| Formula | Space group | Case | Method | Volume [Å^3/atom] |
|---|---|---|---|---|
| LaCuAuSn₂ | I4̄m2 | - | vdW-DF3-opt1 | 22.8 |
| Ge₂H₄O₂SSe | Pc | at 2 GPa | r²SCAN+D3(BJ) | 13.1 |
| CdH₂ | P4₂/mnm | - | DFT (r2SCAN) | 11.7 |
| In6GaP2Sb5 | R3m | at 3 GPa | PET-OMat-S (machine-learned potential) | 30.7 |
| Cu4As6N12O | I-43m | at 6 GPa | DFT-PBEsol | 12.2 |
| HfPtO₄ | C2/m | - | SevenNet-0+D3(BJ) (machine-learned potential) | 12.6 |
| BaSrLiRuO6 | F-43m | - | DFT (LDA) | 11.8 |
| Fe₅Co₂ | C2/m | - | MACE-MPA-0 (machine-learned potential) | 11.8 |